Calculated properties

We ran PET-MAD on the (01-12) NiInSn surface (R-3m) and found that its dissociative adsorption energy of H2 with fragments on neighboring sites, relaxed and evaluated with a machine-learned potential is -0.05 eV.